DFT results

r2SCAN meta-GGA predicts that Ag2Au (space group I4/mmm) (+2% (001) biaxial strain) has an average volume per atom of 17.5 Å³/atom.
CHGNet 0.3.0+D3(BJ) (machine-learned potential) gives Pb2CdI6 (space group P-31m) (at 6 GPa) (remark: doubtful: it relaxed to a cell whose proportions differ from the given one's by over 8%; without LO-TO splitting) an ω_max(Γ) of 135 cm⁻¹.